r2SCAN gives rhombohedral silver chromium disulfide in R-3m a hole mass (in the ab plane) of 1.8 m_e and a hole mass (along c) of 1.4 m_e. r2SCAN+rVV10 predicts that monoclinic BeRbI3 in C2/m has a hole mass (at 18° from a) of 0.74 m_e, a hole mass (along b) of 2.4 m_e and a hole mass (at 18° from the normal to the ab plane) of 8.2 m_e. r2SCAN predicts that monoclinic CsTi2P3O10F4 in P2/c has a hole mass (along c) of 2.2 m_e and a hole mass (along b) of 3.5 m_e. r2SCAN+rVV10 gives monoclinic NaH3 in C2/m a hole mass (at 4° from a) of 1.0 m_e, a hole mass (along b) of 1.1 m_e and a hole mass (at 4° from the normal to the ab plane) of 31 m_e.